Simulation summary

cubic BaTiO3 [Pm-3m], -3% biaxial strain in the (001) plane by MACE-MPA-0 (machine-learned potential) -> E(ε) − E(0) 25.23 meV atom⁻¹, average in-plane normal stress (+ tensile, − compressive) -10.91 GPa
In3Ga3As5Sb [Pm], +2.25% shear strain between [001] and [010] by DFT-PBE -> E(ε) − E(0) 1.044 meV atom⁻¹, shear stress 0.552 GPa
ordered Ge₀.₂₅Si₀.₇₅O₂ [C2/m], +1.6% (001) biaxial strain by PET-OMat-S (machine-learned potential) -> E(ε) − E(0) 6.783 meV atom⁻¹, average in-plane normal stress (+ tensile, − compressive) 7.992 GPa
B₂Fe [Pnma], (010) biaxial strain, ε∥ = +2%, ε⊥ = 0 by DFT-PBEsol -> E(ε) − E(0) 13.02 meV atom⁻¹, average in-plane normal stress (+ tensile, − compressive) 14.30 GPa